Computed values

r²SCAN run on Zn5SSe3Te (space group R3m) finished: lattice parameter a = 4.033 Å, c lattice constant = 49.40 Å, density = 5.179 g/cm3, mean NN distance = 2.437 Å
r²SCAN run on Sc5AlN6 (space group P2/m) finished: lattice parameter a = 5.450 Å, length of lattice vector b = 3.140 Å, c lattice constant = 7.689 Å, density = 4.237 g/cm3, mean NN distance = 2.197 Å, cell angle beta (conventional cell) = 90.25 degrees
HSE06+D3 run on 3R-molybdenum disulphide, uniaxial [11̄00] strain of -1% finished: lattice parameter a = 3.114 Å, c lattice constant = 18.68 Å, density = 5.052 g/cm3, mean NN distance = 2.373 Å, minimum first-shell coordination distance d_min of Mo = 2.373 Å, distance from Mo to its farthest first-shell neighbor = 2.382 Å [observed: unstrained MoS2 (3R, R3m): a = 3.16, c = 18.33 Å, density = 5.0098 g/cm³ (single crystal)]
r2SCAN+D3(BJ) run on trigonal S₂SnTe₂Zr (space group P3m1, No. 156) finished: lattice parameter a = 3.867 Å, c lattice constant = 12.66 Å, density = 5.362 g/cm3, mean NN distance = 2.699 Å
r²SCAN run on orthorhombic AuBa₂Pt (space group Amm2, No. 38) finished: lattice parameter a = 4.775 Å, c lattice constant = 11.92 Å, density = 8.777 g/cm3, mean NN distance = 3.167 Å, minimum first-shell coordination distance d_min of Pt = 2.997 Å
HSE run on monoclinic BaBrClH (space group Pm, No. 6), under 2 GPa finished: lattice parameter a = 5.226 Å, length of lattice vector b = 5.276 Å, c lattice constant = 7.442 Å, density = 4.107 g/cm3, mean NN distance = 2.467 Å, minimum first-shell coordination distance d_min of Br = 2.832 Å
r²SCAN run on orthorhombic HfSiTi (space group Fmmm, No. 69) finished: lattice parameter a = 5.057 Å, length of lattice vector b = 8.854 Å, c lattice constant = 9.124 Å, density = 8.274 g/cm3, mean NN distance = 2.653 Å
r²SCAN run on L12 Pt₃Ti, uniaxial [111] strain of +2% finished: lattice parameter a = 3.935 Å, density = 17.27 g/cm3, mean NN distance = 2.759 Å, minimum first-shell coordination distance d_min of Ti = 2.759 Å, distance from Ti to its farthest first-shell neighbor = 2.805 Å, avg. transverse strain εT = -0.484 % [observed: unstrained Pt3Ti (L1_2, Pm-3m): a = 3.89 Å]
r²SCAN run on Sr2Mg3O5 (space group Immm), +1.6% uniaxial strain along [001] finished: lattice parameter a = 3.374 Å, length of lattice vector b = 4.085 Å, c lattice constant = 18.87 Å, density = 4.190 g/cm3, mean NN distance = 2.158 Å, minimum first-shell coordination distance d_min of Sr = 2.646 Å
r²SCAN run on monoclinic O₄Sc₅Y₃ (space group C2, No. 5) finished: lattice parameter a = 6.418 Å, length of lattice vector b = 10.12 Å, c lattice constant = 6.412 Å, density = 4.433 g/cm3, mean NN distance = 2.237 Å, cell angle beta (conventional cell) = 92.73 degrees
GGA-PBEsol run on ZrCo4Cu (space group F-43m) finished: lattice parameter a = 6.644 Å, density = 8.846 g/cm3, mean NN distance = 2.475 Å, average distance from Co to its 6 nearest neighbors = 2.349 Å
GGA-PBEsol run on trigonal AsGa₃NP (space group P3m1, No. 156), under 15 GPa finished: lattice parameter a = 3.515 Å, c lattice constant = 8.838 Å, density = 5.779 g/cm3, mean NN distance = 2.102 Å, minimum first-shell coordination distance d_min of P = 2.218 Å, distance from P to its farthest first-shell neighbor = 2.224 Å
r²SCAN run on hexagonal Cr₃Ta₄ (space group P6/mmm, No. 191), uniaxial [0001] strain of +2.4% finished: lattice parameter a = 4.839 Å, c lattice constant = 5.363 Å, density = 13.43 g/cm3, mean NN distance = 2.596 Å, minimum first-shell coordination distance d_min of Cr = 2.419 Å, distance from Cr to its farthest first-shell neighbor = 2.419 Å
HSE06+D3 run on orthorhombic BiF₆NO₂ (space group Cmmm, No. 65), under 3 GPa (remark: doubtful: two programs disagree under rVV10) finished: lattice parameter a = 6.856 Å, ΔV/V0 = -12.34 %
r²SCAN run on L10 FeNi (space group P4/mmm, No. 123), (110) biaxial strain, ε = +1.5% finished: lattice parameter a = 2.507 Å, c lattice constant = 3.580 Å, density = 8.458 g/cm3, mean NN distance = 2.496 Å, minimum first-shell coordination distance d_min of Ni = 2.496 Å, distance from Ni to its farthest first-shell neighbor = 2.543 Å [observed: unstrained FeNi (tetrataenite, P4/mmm): a = 2.533, c = 3.582 Å (X-ray diffraction), density = 8.275 g/cm³ (calculated from cell)]
r²SCAN run on monoclinic HfMg₂O₄ (space group C2/m, No. 12) finished: lattice parameter a = 10.98 Å, length of lattice vector b = 3.302 Å, c lattice constant = 5.133 Å, density = 5.416 g/cm3, mean NN distance = 1.979 Å, cell angle beta (conventional cell) = 106.4 degrees
r²SCAN run on tetragonal AsBr₂ClSr₃ (space group P4/mmm, No. 123) finished: lattice parameter a = 6.165 Å, c lattice constant = 6.272 Å, density = 3.712 g/cm3, mean NN distance = 3.083 Å
r²SCAN run on hexagonal Ge₅Sn (space group P6₃mc, No. 186) finished: lattice parameter a = 4.108 Å, c lattice constant = 20.38 Å, density = 5.373 g/cm3, mean NN distance = 2.494 Å
r²SCAN run on tetragonal CsHK₂Te (space group P4/mmm, No. 123) finished: lattice parameter a = 5.518 Å, c lattice constant = 5.727 Å, density = 3.235 g/cm3, mean NN distance = 3.009 Å, average distance from Cs to its 2 nearest neighbors = 2.864 Å
r²SCAN run on trigonal ordered CsYS₁.₅Te₀.₅ (space group P3m1, No. 156), (0001) biaxial strain, ε = -3% finished: lattice parameter a = 4.059 Å, c lattice constant = 16.86 Å, density = 4.606 g/cm3, mean NN distance = 2.973 Å, minimum first-shell coordination distance d_min of Y = 2.755 Å, distance from Y to its farthest first-shell neighbor = 3.025 Å
r²SCAN run on CuPt-ordered GaP₀.₅As₀.₅ finished: lattice parameter a = 3.929 Å, c lattice constant = 19.26 Å, density = 4.748 g/cm3, mean NN distance = 2.384 Å
r²SCAN run on Sc2Co3Ga (space group R-3m), at 5 GPa finished: lattice parameter a = 4.953 Å, c lattice constant = 11.39 Å, density = 6.928 g/cm3, mean NN distance = 2.508 Å, minimum first-shell coordination distance d_min of Ga = 2.376 Å, distance from Ga to its farthest first-shell neighbor = 2.376 Å
r²SCAN run on tetragonal AuPdZr₄ (space group P4/mmm, No. 123) finished: lattice parameter a = 3.315 Å, c lattice constant = 11.24 Å, density = 8.983 g/cm3, mean NN distance = 2.942 Å
r²SCAN run on Ba3W2O9 (space group R-3m) finished: lattice parameter a = 5.742 Å, c lattice constant = 20.90 Å, density = 7.710 g/cm3, mean NN distance = 2.092 Å, average distance from Ba to its 12 nearest neighbors = 2.887 Å
r²SCAN run on Pd3FeAg2 (space group P4/mmm) finished: lattice parameter a = 2.902 Å, c lattice constant = 10.96 Å, density = 10.62 g/cm3, mean NN distance = 2.697 Å, average distance from Fe to its 12 nearest neighbors = 2.694 Å
r²SCAN run on monoclinic Cs₂I₄InNa (space group P2/m, No. 10), (001) biaxial strain, ε = +2% finished: lattice parameter a = 9.059 Å, length of lattice vector b = 5.188 Å, c lattice constant = 8.794 Å, density = 3.887 g/cm3, mean NN distance = 3.527 Å, minimum first-shell coordination distance d_min of In = 3.533 Å
r²SCAN run on hexagonal Ag₃BaMg₂ (space group P6/mmm, No. 191) finished: lattice parameter a = 6.143 Å, c lattice constant = 4.405 Å, density = 5.876 g/cm3, mean NN distance = 2.948 Å, average distance from Ba to its 18 nearest neighbors = 3.702 Å
r²SCAN run on delta-NOTa, (001) biaxial strain, ε = -3% finished: lattice parameter a = 3.796 Å, c lattice constant = 10.78 Å, density = 9.022 g/cm3, mean NN distance = 1.949 Å, minimum first-shell coordination distance d_min of O = 1.929 Å, distance from O to its farthest first-shell neighbor = 1.929 Å
r²SCAN run on wurtzite magnesium telluride finished: lattice parameter a = 4.573 Å, c lattice constant = 7.450 Å, density = 3.739 g/cm3, mean NN distance = 2.797 Å, average distance from Te to its 4 nearest neighbors = 2.798 Å [observed: a = 4.53, c = 7.38 Å (wurtzite), density = 3.85 g/cm³ (wurtzite)]
HSE run on monoclinic AlBiO₃ (space group C2/m, No. 12), (001) biaxial strain, ε = +2% finished: lattice parameter a = 9.862 Å, length of lattice vector b = 3.968 Å, c lattice constant = 6.449 Å, density = 7.548 g/cm3, mean NN distance = 1.921 Å, minimum first-shell coordination distance d_min of O = 1.844 Å [observed: unstrained AlBiO3 (perovskite, R3c): density = 8.201 g/cm³ (from unit-cell volume)]
HSE run on tetragonal BrCs₂F₅KMo (space group I4mm, No. 107), (001) biaxial strain, ε = -1.5% finished: lattice parameter a = 6.603 Å, c lattice constant = 11.22 Å, density = 3.907 g/cm3, mean NN distance = 2.369 Å, minimum first-shell coordination distance d_min of Cs = 3.006 Å, distance from Cs to its farthest first-shell neighbor = 3.006 Å
r²SCAN run on rhombohedral Ba₂CdO₆Te (space group R3̄, No. 148) finished: lattice parameter a = 5.926 Å, c lattice constant = 14.47 Å, density = 6.910 g/cm3, mean NN distance = 2.148 Å, minimum first-shell coordination distance d_min of Ba = 2.847 Å, distance from Ba to its farthest first-shell neighbor = 3.088 Å